Calculated properties

As measured, LiBC4N4 (P-43m) has a density of 1.228 g/cm³ (cubic, calculated from X-ray cell). According to r2SCAN meta-GGA, LiBC4N4 (P-43m) has a shear modulus of 5.6 GPa, a Young's modulus of 15.8 GPa, a Poisson ratio of 0.41, a density of 1.22 g/cm³, a hydrostatic bulk modulus of 30.0 GPa and a universal anisotropy index of 1.6.
According to r2SCAN meta-GGA, Al4Au3InLa2 (P-4m2, no. 115) has a shear modulus of 47.0 GPa, a Young's modulus of 121 GPa, a Poisson ratio of 0.29, a density of 8.50 g/cm³, a hydrostatic bulk modulus of 95.4 GPa and a universal anisotropy index of 0.31.